compound & space group & functional & result \\
\hline
CoCuSi$_4$ & R$\bar{3}$m, #166 & PET-OMat-S (machine-learned potential) & elastic constant C$_{44}$ 41.86 GPa; Poisson's ratio (Hill) 0.368; v$_L$ (polycrystal) 6.196 km s⁻¹; transverse sound velocity v$_t$ of the polycrystalline aggregate 2.829 km s⁻¹; elastic-constant Debye temperature T$_D$ 397.1 K \\
Li4NI & R-3m & PET-OMat-S (machine-learned potential) & elastic constant C$_{44}$ 46.52 GPa \\
ordered GaSe$_{0.5}$S$_{0.5}$ & P$\bar{6}$m2, #187 & PBEsol+D3(BJ) & elastic constant C$_{44}$ 18.05 GPa; Poisson's ratio (Hill) 0.233 \\
Y$_2$ScAlN$_4$ & R3m, #160 & MACE-MPA-0 (machine-learned potential) & elastic constant C$_{44}$ 110.1 GPa; Poisson's ratio (Hill) 0.261; v$_L$ (polycrystal) 7.958 km s⁻¹; transverse sound velocity v$_t$ of the polycrystalline aggregate 4.524 km s⁻¹; elastic-constant Debye temperature T$_D$ 647.2 K \\
TaHfCo$_3$Ga & P$\bar{6}$m2, #187 & MACE-MPA-0 (machine-learned potential) & elastic constant C$_{44}$ 33.29 GPa; highest zone-center phonon frequency of the computed cell 284.4 cm^-1 \\
GeSn$_2$N$_4$ & I$\bar{4}$2d, #122 & SevenNet-l3i5 (machine-learned potential) & elastic constant C$_{44}$ 70.07 GPa; highest zone-center phonon frequency of the computed cell 685.5 cm^-1; Poisson's ratio (Hill) 0.299; empirical Vickers hardness estimate 9.630 GPa; v$_L$ (polycrystal) 5.776 km s⁻¹; transverse sound velocity v$_t$ of the polycrystalline aggregate 3.092 km s⁻¹ \\
GaAlSe3 & R3c & PET-OMAD-S (machine-learned potential) & elastic constant C$_{44}$ 21.32 GPa; highest zone-center phonon frequency of the computed cell 305.6 cm^-1 \\
Mn$_3$Fe$_3$Co$_2$ & P$\bar{4}$m2, #115 & MEAM (force field) & elastic constant C$_{44}$ 111.3 GPa; Poisson's ratio (Hill) 0.338 \\